First-principles data

rev-vdW-DF2 gives the cyclo-CH$_{2}$CH$_{2}$CHCHCH adsorption structure on Ru(10-15) a shortest bond from adsorbate C to surface Ru of 2.12 Å and a longest C-C bond length within the adsorbate of 1.55 Å.